In₉C₂₀F₁₅ in No. 1, without spin polarization
functional: r2SCAN+rVV10
volume per atom: 14.1 Å3/atom

Ce₃HfO₈ in No. 221
functional: r²SCAN
volume per atom: 12.7 Å3/atom